{"formula": "W", "sg": "Im-3m", "case": "ordered alloy with S on 1 of 16 W sites, neutral W15S cell of symmetry P4mm, in tension along [100], other stresses relaxed", "xc": "r2SCAN meta-GGA", "remark": "the cell distorts with no load, and only one orientation of that was followed", "strain energy (at 1% tensile strain) [meV/atom]": 1.7, "strain energy (at 2.5% tensile strain) [meV/atom]": 10.4, "strain energy (at 5% tensile strain) [meV/atom]": 38.7, "strain energy (at 7.5% tensile strain) [meV/atom]": 80.9, "strain energy (at 8.8% tensile strain) [meV/atom]": 105.8, "strain energy (at 10% tensile strain) [meV/atom]": 132.3}
{"formula": "amorphous In-Ga-Zn-O (In:Ga:Zn = 1:3:6)", "case": "O atom (bonded to 5 Zn at 1.87 to 2.22 Å), defect-free, quenched sample 7", "xc": "r2SCAN meta-GGA", "remark": "such values missed their lab check; a learned potential made the glass", "quadrupole coupling C_Q of ¹⁷O [MHz]": 3.52, "field-gradient asymmetry η": 0.58}
{"formula": "gas-phase reaction of CuI with (CH3)2NNH2 giving Cu(CH3N(CH3)NH) and HI", "xc": "PBE0-D3(BJ)//ωB97X-D3(BJ)", "remark": "the same calculation in ωB97M-V missed its lab check on transition metals' reaction enthalpies", "reaction enthalpy at 298 K [kJ/mol]": 152.6}
{"formula": "Ge(110) with a single hydrogen atom chemisorbed on each first-layer germanium atom", "case": "etch step (*Ge)(*GeH)2Ge(OH) + H2O(g) → (*Ge)(*GeH)Ge(OH)2 + *GeH2 (H2O breaking the Ge-Ge chain bond), 1.36 nm² cell", "xc": "r2SCAN+rVV10", "change in the cell's outward dipole (at the transition state, from the surface before the step) [e Å]": 0.24, "Hirshfeld charge of the reacting O atom (at the transition state) [e]": -0.19, "Hirshfeld charge of the reacting H atom (at the transition state) [e]": 0.03, "change in the cell's outward dipole (with the products adsorbed, from the surface before the step) [e Å]": 0.08}